First-principles data

r²SCAN run on ScMoB4 (P6/mmm) finished: interband ε_2 at 0.5 eV = 32, interband ε_2 at 0.75 eV = 30, interband ε_2 at 1 eV = 23, interband ε_2 at 1.25 eV = 20, interband ε_2 at 1.5 eV = 21, interband ε_2 at 2 eV = 21
r²SCAN run on rhombohedral Mo4 Ta3 (R-3m) finished: interband ε_2 at 3 eV = 22, interband ε_2 at 5 eV = 21
r²SCAN run on monoclinic Ag1 Ba1 Ga11 (C2/m) finished: interband ε_2 at 3 eV = 11, interband ε_2 at 5 eV = 2.7
r²SCAN run on BaPdIn2Ge (I4mm) finished: interband ε_2 at 3 eV = 11, interband ε_2 at 5 eV = 5.9
r²SCAN run on tetragonal Al4 La1 (I4/mmm) finished: interband ε_2 at 3 eV = 20, interband ε_2 at 5 eV = 7.0
r²SCAN run on orthorhombic Ge2 Ir1 Rh1 (Pmn21) finished: interband ε_2 at 0.5 eV = 17, interband ε_2 at 0.75 eV = 11, interband ε_2 at 1 eV = 9.4, interband ε_2 at 1.25 eV = 9.4, interband ε_2 at 1.5 eV = 11, interband ε_2 at 2 eV = 17
r²SCAN run on rhombohedral Ag6 F8 Rh1 (R-3m) finished: interband ε_2 at 0.5 eV = 2.0, interband ε_2 at 0.75 eV = 6.2, interband ε_2 at 1 eV = 0.52, interband ε_2 at 1.25 eV = 0.02, interband ε_2 at 1.5 eV = 1.2, interband ε_2 at 2 eV = 1.8
r²SCAN run on SrPd7Sn2P2 (C2/m) finished: interband ε_2 at 3 eV = 9.6, interband ε_2 at 5 eV = 6.0
r²SCAN run on orthorhombic Ga1 Si1 Y3 (Cmmm) finished: interband ε_2 at 3 eV = 8.9, interband ε_2 at 5 eV = 9.0
r²SCAN run on tetragonal Ga3 La2 P1 Pt4 (P-4m2) finished: interband ε_2 at 3 eV = 7.8, interband ε_2 at 5 eV = 8.1
r²SCAN run on orthorhombic Ac2 Pt1 Zn3 (Pmm2) finished: interband ε_2 at 0.5 eV = 101, interband ε_2 at 0.75 eV = 80, interband ε_2 at 1 eV = 54, interband ε_2 at 1.25 eV = 37, interband ε_2 at 1.5 eV = 21, interband ε_2 at 2 eV = 11
r²SCAN run on triclinic Ir1 Nb4 Rh5 (P-1) finished: interband ε_2 at 3 eV = 25, interband ε_2 at 5 eV = 13